Simulation summary

Calculations on tetragonal TiZrO4 [#119] (+4.5% equibiaxial strain in (001), other strain components zero) with PBE yield an energy relative to the unstrained cell of 59.79 meV/atom and a mean in-plane stress, positive in tension of 14.71 GPa.

With PBE, we obtain for monoclinic Ti2ZrHfSi4 [#6] a shortest distance from Hf to its first shell of neighbours of 2.668 Å and a longest distance from Hf to its first shell of neighbours of 2.838 Å.